Simulation summary

crystal	symmetry	method	volume per atom [Å3/atom]
Mg8InTe6Se3	P1	HSEsol	30.8